DFT results

| Crystal | Theory | Remark | Desorption rate constant at 200 °C, log10(k/s⁻¹) | Desorption rate constant at 300 °C, log10(k/s⁻¹) | Desorption rate constant at 400 °C, log10(k/s⁻¹) |
|---|---|---|---|---|---|
| H2O/Mo(111) | detailed balance with unit sticking on RPBE//rev-vdW-DF2 | the same calculation in rev-vdW-DF2 missed its lab check on binding energies | 11.2 | 11.8 | 12.2 |